1. LaRu3SiGe [P63/mmc]: GGA-PBEsol (remark: doubtful: the cell and its end members may not have kept one structure) enthalpy of mixing ΔH_mix from the P6/mmm end members LaRu3Ge2 and LaRu3Si2 7.570 meV atom⁻¹